Calculated properties

crystal  system  functional  remark  Gibbs energy ΔG of the post-reactive complex relative to the reactants at infinite separation (25 °C) [kJ mol⁻¹]
HF-assisted hydrolysis of the Si–F bond in SiH3-F in aqueous solution  explicit solvation by 3 further H2O, 1 mol dm⁻³ etchant, by an associative mechanism  LC-ωPBE-D3(BJ)/SMD//B3LYP-D4  this method missed its lab check  41.1